With PBEsol on HSE06 geometries, we obtain for a Bi substitutional on Zn (BiZn) in B4 zinc monoxide (charge +2, spin 1/2, about C3v symmetry, nucleus: Bi with 4 O at 2.10 to 2.11 Å, part of the defect, 2.1 Å from the atom with the most spin) (remark: another electronic state than HSE06's; not a gapped ground state in this method; the isotropic part lacks core polarization) an isotropic hyperfine constant a_iso of bismuth-209 of 6468 MHz and an anisotropic ²⁰⁹Bi hyperfine constant b (A∥ = a + 2b) of 2.31 MHz.